First-principles data

formula; symmetry; case; theory; remark; result
ZrCoGe; P4/nmm; (100) surface, 9.5 Å film; MS0; -; DOS near E_F (about ±0.2 eV) 0.604 states/eV per atom
In3Te4; R-3m, #166; Bi dopant on an In site (Bi_In) (site 1 of 2), 1 in 12; rVV10; -; energy of substitution 0.34 eV
PtAg8(001); I4/mmm, #139; 8.0 Å film; r2SCAN+SOC; doubtful: it includes the strain energy of another functional's geometry; surface energy per unit area 1.13 J m-2
Sc2FeSi2; C2/m, #12; Al dopant on a Si site (Al_Si) (3-fold site), 1 in 12; r2SCAN+SOC; -; energy of substitution 1.21 eV